AlGa2N2P (P3m1) / r2SCAN+rVV10 (remark: doubtful: it includes the strain energy of another functional's geometry) / formation enthalpy: -0.63 eV atom⁻¹
MoNi7 (P-6m2) / r²SCAN / formation enthalpy: 0.06 eV atom⁻¹